compound  symmetry  method  formation enthalpy [eV atom⁻¹]
Al2AsSb  P-4m2  PBEsol  -0.2